| Compound | Symmetry | System | Method | Remark | Result |
|---|---|---|---|---|---|
| substitutional Ru on the Al site of the Σ9(221)[1-10] symmetric tilt grain boundary in CsCl-type NiAl | - | solute coverage 4.06 atoms/nm² | LAK + Landauer transport | the same calculation in r2SCAN missed its lab check on pure metals' clean boundaries; a lower structure may exist; may not be converged | impurity-induced excess boundary resistance (resistance × area) 0.38 fΩ m²; areal resistance 1.56 fΩ m²; mean electron reflection probability 62.3 %; conductance per area from the Landauer formula 0.3988 ×10¹⁵ S/m² |
| amorphous Si2N2O surface with 1.7 NH2/nm², 3.4 OH/nm² and 3.4 NH/nm² | - | etch step (*N)(*O)2Si(OH) + H2O(g) → (*O)2Si(OH)2 + *NH (H2O breaking the Si-N back bond, with a neighbouring group of the surface as the proton's relay), initial coordination shell of the reacting Si: 3 O at 1.62, 1.63 and 1.63 Å plus 1 N at 1.71 Å, scissile bond 1.71 Å, supercell area 1.18 nm² | r2SCAN+rVV10 | not checked against measurements; one patch of a glass that a learned potential made; one site of one small amorphous model; the surface is metastable, as it has a lower form | E_ads of the reactant (negative if bound) -1.01 eV |
| Ti–N bond cleavage in TiF3-NHTi(OH)3 (a cluster model of an oxidized titanium nitride surface) by H3PO4 in aqueous solution | - | 3 additional explicit H₂O, etchant at 1 mol L⁻¹, path starting with binding of the new group at the metal center | r2SCAN-D4/SMD//B3LYP-D4 | this method missed its lab check; the change with temperature is unreliable; rough, as its top isn't a saddle; the metal has fewer neighbors than in many solids, so may react far more easily than its film; the metal may hold too few waters; ωB97M-V's barriers on metals are below measured ones; forms with a further bridge, which can be much lower, were left out | log10 of the Eyring rate constant per bond (s⁻¹) at 80 °C and 1 M etchant 8.5; log10 of the Eyring rate constant per bond (s⁻¹) at 160 °C and 1 M etchant 9.7 |
| wurtzite zinc oxide | - | silver on the zinc site paired with lithium on the zinc site, charge -1, spin 1/2, about Cs symmetry, nucleus: O with 3 Zn at 1.93 to 1.97 Å and 1 Ag at 2.09 Å, 2.09 Å from the atom with the most spin | PBEsol on HSE06 geometries | - | Fermi contact hyperfine coupling a_iso of ¹⁷O -8.35 MHz; ¹⁷O anisotropic hfi parameter (A∥ − a)/2 -18.0 MHz; quadrupolar coupling constant χ of oxygen-17 -1.15 MHz; net spin within the atom's Voronoi cell 0.111 electrons |
| bare (111)-oriented copper surface | - | C atom (bonded to 2 H, N and C; one of 2 alike) of intact adsorbed ethylenediamine, 1.14 nm⁻² coverage | RPBE ΔSCF on r2SCAN+rVV10 geometries | not checked against measurements; the hole is probably overscreened in this small cell | core-level C 1s binding-energy shift (relative to C bonded to 2 H, N and C in gaseous ethylenediamine, after adding the adsorbate-free surface's work function) 0.06 eV |
| rutile tin dioxide | - | aluminum on the tin site paired with aluminum on the tin site, minimum-energy configuration at every charge state | HSEsol | the pair may not be bound; not checked against measurements | relaxation volume of the defect with charge -2, electron chemical potential at the VBM -13.7 Å^3; relaxation volume for q = -2, EF at the CBM -30.8 Å^3; gradient of formation energy against tensile biaxial strain, (001) plane, charge -2, p-type limit (EF at VBM) 149 meV/%; linear coefficient of E_f(ε) for uniaxial stress in the [100] direction, ε > 0 in tension, charge state -2, εF at the VBM 30 meV/% |
| the reaction SiH3N(CH3)2* → SiH2N(CH3)2* + H* on Ru/Si-terminated CsCl-type RuSi(110) precovered with 14.4 Si per nm² | - | 0.97 nm² cell | rev-vdW-DF2 | this method missed its lab check on clean surfaces' barriers; the surface itself rearranges | activation energy from the adsorbed reactant 0.84 eV; transition-state energy relative to the gas-phase reactant 0.16 eV |
| Si vacancy near the interface of HfO2/SiO2 on Si (001) | - | 4.4 Å into the Si from interface 1 (upper Si(001) face against SiO2), 4 Si-bonded site, EF at VBM(Si), Si reservoir | HISS | one site in one model; a nearby site is lower; a lower state of another sort isn't counted; not checked against measurements | defect formation energy in charge state +1 4.26 eV; defect formation energy in charge state -1 5.39 eV |
| tetragonal indium aluminum phosphide InAlP2 | P-4m2 | platinum on the indium site | r2SCAN with HSE06 band edges | - | zero-phonon energy for electron capture at a centre of charge 0 1.14 eV; lattice reorganization energy λ (e⁻ capture, initial q = 0) 0.20 eV; mean energy of the phonons coupled to electron capture by a center of charge 0 36 meV; lower limit of the Huang-Rhys parameter for electron capture at q = 0 5.5; classical nonradiative multiphonon (NMP) barrier for electron capture in charge state 0 1.13 eV; emission FWHM at 300 K for electron capture in charge state 0 0.26 eV |
| (10-10) face of AlN with all outermost Al singly NH2-terminated and all outermost N singly H-terminated | - | reaction N-AlEt2* + NH2 → N-AlEt(CH2CH2)* + NH3 (hydrogen abstraction by a radical; following N-H* + AlEt3 → N-AlEt2* + C2H6; the grafted Al is bonded to one N and one NH2 of the surface), calculated in a cell of 0.93 square nanometers | HSE06-D3(BJ)//r2SCAN+rVV10 | not checked against measurements | reaction energy after byproduct desorption, relative to the separated reactants -0.65 eV; E(adsorbed products before desorption) − E(separated reactants) -1.09 eV; volatile by-product desorption energy 0.44 eV |
| Pd diffusion along the (11-22)[1-100] symmetric tilt grain boundary in hcp Ru | - | - | r2SCAN | this method missed its lab check | total activation energy for diffusion along [1-100] 4.22 eV; total activation energy for diffusion along [11-2-3] 3.45 eV; change in diffusion activation energy from bulk to boundary (direction of lowest activation energy) -1.52 eV; Qgb,min − Q_bulk + E_seg -1.77 eV |
| Mg diffusion along the Cu(111)/N-terminated TiN(111) coincidence interface | - | domain-matched at 4:3 surface unit cells, 30° twist, TiN carrying strains of -2.4% and -2.4% | r2SCAN | this method missed its lab check; an idealized interface | segregation energy relative to the most stable site in bulk Cu (negative = favourable) -1.10 eV |
| an Al vacancy near the interface of SiO2 on the polar faces of Al0.25Ga0.75N | - | 5.9 Å into the Al0.25Ga0.75N from interface 1, the metal face, (0001), of Al0.25Ga0.75N against SiO2, at a site bonded to 4 N | HISS | one site in one model; not converged with the cell's size; an unsure charge correction; the same calculation in HSE06 missed its lab check | Et − Ev (-1/-2), Al0.25Ga0.75N 2.12 eV; Et − Ev (-2/-3), Al0.25Ga0.75N 2.62 eV |
| CH3CHCH2* → CH2CHCH2* + H* on Si-terminated PtSi(011) (b < a < c) with 15.8 Si nm⁻² preadsorbed | - | 1.58 nm² of surface per periodic cell | r2SCAN+rVV10//rev-vdW-DF2 | the same calculation in rev-vdW-DF2 missed its lab check on clean surfaces' barriers; the surface itself rearranges; the barrier may be too high, as the path starts above the reactants' lowest state; the search may have missed a lower arrangement of the layer | activation energy from the adsorbed reactant 2.12 eV |
| 4H-silicon carbide | - | ruthenium at an interstitial site, 4H polytype, charge +1, spin 1/2, about Cs symmetry, nucleus: C with 4 Si at 1.86 to 1.98 Å and 1 Ru at 2.35 Å, 2.35 Å from the atom with the most spin | HSE06 | - | net spin within the atom's Voronoi cell 0.067 electrons; s-projected spin magnetization within the atom's PAW sphere 0.005 electrons; net p-electron spin within the atom's projector augmented-wave sphere 0.023 electrons |
| baddeleyite (zirconia) | - | tantalum on the zirconium site paired with an oxygen-site vacancy, charge 0, spin 1/2, on the O site with 4 Zr at a mean 2.21 Å, about C1 symmetry, nucleus: Ta with 6 O at 2.03 to 2.22 Å, part of the defect and with the most spin | r2SCAN on HSE06 geometries | - | net spin within the atom's Voronoi cell 0.560 electrons |
| tetragonal niobium trialuminide (NbAl3) | I4/mmm | vacancy-mediated germanium diffusion, occupying the Al lattice site, associated with a missing Al atom | r2SCAN | - | Bader charge on Ge in the most stable configuration -1.36 e; local magnetic moment on Ge in the most stable configuration 0 μ_B; relaxation volume Ω_rel of the lowest-energy state -4.1 Å^3; shortest Ge-Al distance in the lowest-energy state 2.68 Å; shortest Ge-Nb distance in the lowest-energy state 2.81 Å |
| otherwise H-covered Si(001)-2×1 | - | reaction C3H7* → H* + C3H6(g) (β-hydride elimination; the group's β H atom goes to the Si atom that bore the alkyl) at the two atoms of one dimer (Si-C3H7 and Si-H), 2.36 nm² cell | r2SCAN+rVV10 | not checked against measurements | energy of the separated products relative to the initial state 1.58 eV; reaction energy to the adsorbed products, before desorption 1.39 eV; volatile by-product desorption energy 0.18 eV |
| amorphous phase of In-Ga-Zn-O with 2:1:2 cation stoichiometry | - | Ga atom (bonded to 5 O; 3.03 Å from the defect) at interstitial H (charge -1; as a hydroxyl; nearest metals Zn at 2.6 Å, Zn at 2.7 Å, In at 2.7 Å, Ga at 3.0 Å and Zn at 3.2 Å) | LAK on r2SCAN geometries | such values missed their lab check; a learned potential made the glass; it may ionize in a larger cell; metals trap two of the electrons, and in HSE06 such forms are almost never as stable as charge +1; includes a lasting rearrangement of the glass | ⁷¹Ga quadrupolar coupling constant C_Q -12.3 MHz |
| amorphous phase of In-Ga-Zn-O with 1:3:2 cation stoichiometry | - | O atom (bonded to 2 Ga and 2 Zn; to 1 Ga and 2 Zn without the defect; 2.85 Å from the defect) at an O vacancy holding one H (charge -1; as H on metal; the missing O was bonded to 2 Ga and 2 Zn; nearest metals Ga at 1.8 Å, Zn at 2.2 Å, Ga at 2.4 Å, Zn at 3.3 Å and Ga at 3.6 Å) | HSE06 on r2SCAN geometries | such values missed their lab check; a learned potential made the glass; metals trap two of the electrons, and in HSE06 such forms are almost never as stable as charge +1 | electric quadrupole coupling constant C_Q of the O-17 nucleus 1.25 MHz |
| indium zinc oxide (amorphous, 1 In per 1 Zn) | - | Zn atom (neighbours O at 1.95, 1.96, 2.05 and 2.18 Å; H at 1.83 Å; nearest metal Zn at 2.76 Å; 1.83 Å from the defect) at an O vacancy with one H 4.6 Å away (charge -1; as H on metal; the missing O was bonded to 3 In and 1 Zn; the metals nearest to the vacant site are In at 1.7 Å, In at 2.3 Å, In at 2.5 Å, In at 2.5 Å and Zn at 3.5 Å) | r2SCAN | such values missed their lab check; a learned potential made the glass; it may ionize in a larger cell; metals trap two of the electrons, and in HSE06 such forms are almost never as stable as charge +1 | ⁶⁷Zn quadrupole coupling constant (C_Q) -11.1 MHz; ηQ 0.81 |
| zinc-blende GaP | F-43m | N on P's site next to Si on Ga's site, charge -1 | r2SCAN | such values missed their lab check, which had only other elements; one k-point can split like atoms by about 0.3 eV | initial-state P 2p BE shift vs. the perfect crystal (avg. of 2 atoms, 4.1 Å from defect center) -0.41 eV; initial-state P 2p BE shift vs. the perfect crystal (avg. of 2 atoms, 4.2 Å from defect center) -0.39 eV; initial-state Ga 2p BE shift vs. the perfect crystal (avg. of 2 atoms, 4.6 Å from defect center) 0.06 eV; Ga 2p XPS binding energy shift from the pristine host (initial-state approximation, one atom 4.7 Å away from the defect center) -0.52 eV |
| indium zinc oxide (amorphous, 5 In per 1 Zn) | - | O atom (bonded to 4 In; 3.29 Å from the defect) at an O vacancy (charge +2; the missing O was bonded to 3 In and 1 Zn; nearest metals Zn at 1.3 Å, In at 2.3 Å, In at 2.4 Å, In at 2.9 Å and Zn at 3.2 Å) | r2SCAN | such values missed their lab check; a learned potential made the glass; includes a lasting rearrangement of the glass | electric quadrupole coupling constant C_Q of the O-17 nucleus -1.82 MHz; ηQ 0.48 |
| bixbyite indium oxide | Ia-3 | cobalt on the indium site, net charge -1, electron spin 3/2, host In site with 6 bonds to O averaging 2.19 Å, symmetry close to C2 | HSE06 | - | spin population summed over all Co atoms 2.77 electrons; spin population summed over all In atoms 0.01 electrons; spin population summed over all O atoms 0.22 electrons |